First-principles data

non-crystalline HfO2 with 6.7 surface OH groups per square nanometer, reaction HfCl4 → HfCl3* + Cl* at a full inhibitor layer of octylphosphonic acid (bound by OctPO3H2 + OH* → PC8H17O3* + H* + H2O; 5.0 per nm²), 1.19 nm² supercell by ωB97M-V//r2SCAN+rVV10 (remark: not checked against measurements; from a constrained structure, not a true saddle; one patch of a glass that a learned potential made; the reference layer relaxed to a lower form) -> saddle-point energy relative to the isolated reactants 2.28 eV, activation barrier relative to the adsorbed state 2.69 eV, inhibitor-induced shift in transition-state energy (inhibited minus uninhibited surface, each at its best site) 4.83 eV
bare TiN(100) surface, reaction Mo(CO)6 → Mo(CO)5* + CO* at a full inhibitor layer of 2,2,6,6-tetramethyl-3,5-heptanedione (enol) (bound by Hthd → C11H19O2* + ½ H2; 1.7 per nm²), 1.78 nm² supercell by r2SCAN+rVV10 (remark: not checked against measurements; an unconfirmed saddle) -> saddle-point energy relative to the isolated reactants 0.02 eV, inhibitor-induced shift in transition-state energy (inhibited minus uninhibited surface, each at its best site) 1.11 eV
bare (110) face of tungsten, reaction Hf(NMe2)4 → Hf(NMe2)3* + NMe2* (Hf(NMe2)4 = tetrakis(dimethylamido)hafnium) at a full inhibitor layer of acetone (bound by acetone → C3H5O* + ½ H2; 4.7 per nm²), less one molecule per cell,, 1.48 nm² supercell by r2SCAN+rVV10 (remark: not checked against measurements; from a constrained structure, not a true saddle) -> saddle-point energy relative to the isolated reactants 0.04 eV, activation barrier relative to the adsorbed state 0.99 eV, inhibitor-induced shift in transition-state energy (inhibited minus uninhibited surface, each at its best site) 3.62 eV
bare (0001) face of ruthenium, reaction Ru(acac)2(CO)2 → Ru(acac)2(CO)* + CO* (Ru(acac)2(CO)2 = bis(acetylacetonato)dicarbonylruthenium) at a full inhibitor layer of bis(dimethylamino)dimethylsilane (bound by SiMe2(NMe2)2 → SiC6H17N2* + ½ H2; 1.9 per nm²), less one molecule per cell,, 1.57 nm² supercell by rev-vdW-DF2//r2SCAN+rVV10 (remark: not checked against measurements) -> saddle-point energy relative to the isolated reactants -1.93 eV, activation barrier relative to the adsorbed state 0.11 eV, inhibitor-induced shift in transition-state energy (inhibited minus uninhibited surface, each at its best site) 1.06 eV, reaction energy with the products still adsorbed, referenced to the separated reactants -2.52 eV
hydroxylated α-cristobalite SiO2(101) (4.9 single silanols/nm²), reaction O-H* + MoCl5 → O-MoCl4* + HCl, 1.63 nm² supercell by rev-vdW-DF2//r2SCAN+rVV10 (remark: r2SCAN+rVV10 missed its lab check on barriers; a lower path may exist; a proton moves first, over the path's highest saddle) -> transition-state energy (relative to the separated reactants, after a proton's move) -0.82 eV, transition-state energy of a proton's move on adsorption (relative to the separated reactants) -0.26 eV